Simulation summary

* NaGaSe2 [I4/mcm]: r²SCAN mean electron effective mass 0.35 electron masses
* monoclinic PbSnI4 [C2/m]: r²SCAN mean electron effective mass 0.39 electron masses
* trigonal BiCdAsBr2 [P3m1]: r²SCAN mean electron effective mass 0.11 electron masses
* tetragonal BiSbO2I2 [P4mm]: r2SCAN+rVV10 mean electron effective mass 0.30 electron masses
* hexagonal BaPb2P2 [P63/mmc]: r2SCAN+rVV10 mean electron effective mass 0.14 electron masses
* orthorhombic Na2GeSeCl2 [Pmn21]: r2SCAN+rVV10 mean electron effective mass 0.26 electron masses
* hexagonal NaSrP [P-62m]: r²SCAN mean electron effective mass 0.34 electron masses
* Mn3GeS4 [Pm-3m]: r2SCAN+rVV10 mean electron effective mass 0.21 electron masses
* rhombohedral ScSiTe3 [R-3]: r2SCAN+D4 mean electron effective mass 0.79 electron masses
* rhombohedral SrZrN2 [R-3m]: r²SCAN mean electron effective mass 0.30 electron masses
* rhombohedral KHSe [R3m]: r2SCAN+rVV10, without spin-orbit coupling mean electron effective mass 0.35 electron masses
* AgAuCl4 [C2/c]: r²SCAN mean electron effective mass 1.62 electron masses
* orthorhombic cesium tin iodide [Cmmm]: r²SCAN mean electron effective mass 0.19 electron masses
* ZnBeTe2 [I-42d]: r²SCAN mean electron effective mass 0.38 electron masses
* orthorhombic BaYAgTe3 [Cmcm]: r²SCAN mean electron effective mass 0.61 electron masses
* Tl2SrS2 [R-3m]: r²SCAN mean electron effective mass 1.01 electron masses
* trigonal Ga3AsSe2 [P3m1]: r2SCAN+D4 mean electron effective mass 0.13 electron masses
* trigonal mercuric bromide [P-3m1]: r2SCAN+rVV10 mean electron effective mass 0.27 electron masses
* monoclinic TiGeTe6 [C2/m]: r2SCAN+D4 mean electron effective mass 0.29 electron masses
* orthorhombic rubidium zirconate [Cmc21]: r²SCAN mean electron effective mass 0.48 electron masses
* orthorhombic CuHgSI [Pna21]: r²SCAN mean electron effective mass 0.25 electron masses
* orthorhombic TlTaS3 [Pnma]: r2SCAN+rVV10 mean electron effective mass 0.83 electron masses
* tetragonal Na2TlAlS4 [I-4]: r²SCAN mean electron effective mass 0.48 electron masses
* cubic zinc sulfide: r²SCAN mean electron effective mass 0.20 electron masses [experimental value: electron mass = 0.34 m_e (cubic)]